DFT results

1. AgZnGa, (11-20) film, thickness ~9 Å, Li replacing the outermost Ag atoms: HSE06 calculated band gap 0.0 eV
2. Hf2MoIn (space group No. 123), (110) surface, 7.2-Å-thick slab: MGGAC calculated band gap 0.0 eV
3. TiGa2F8 (space group No. 12), (010) surface, 6.9-Å-thick slab: HSE06 calculated band gap 4.6 eV
4. GaAlB2P4 (space group No. 8): r2SCAN+D3(BJ)-ATM calculated band gap 0.9 eV
5. Hf2ZrNi (space group No. 123): WC calculated band gap 0.0 eV
6. TaV2N (space group No. 12), (010) surface, 8.7-Å-thick slab: PBEsol+DMFT calculated band gap 0.0 eV
7. SnGe3SeSTe2 (space group No. 6): evGW0@r2SCAN (remark: doubtful: the k-points may have missed a band edge, or a crossing of bands) calculated band gap 0.3 eV
8. hafnium(IV) sulfide (HfS2) (space group No. 227), (001) surface, 12.8-Å-thick slab: r2SCAN+D3(BJ) calculated band gap 0.9 eV; vs expt.: bulk HfS2 (P-3m1): band gap 1.9 eV
9. CdHgTe2 (space group No. 122), (110) surface, 13.8-Å-thick slab: HISS calculated band gap 1.6 eV
10. MnPdGa2 (space group No. 123), (110) surface, 5.9-Å-thick slab: r2SCAN calculated band gap 0.0 eV
11. AgCu2 (space group No. 139), (110) surface, 7.7-Å-thick slab: HSE06 calculated band gap 0.0 eV
12. iron orthovanadate-IV, (001) surface, 4.8-Å-thick slab: HSE06 (remark: not the ground state) calculated band gap 3.2 eV; vs expt.: bulk FeVO4 (phase I, P-1): band gap 2.1 eV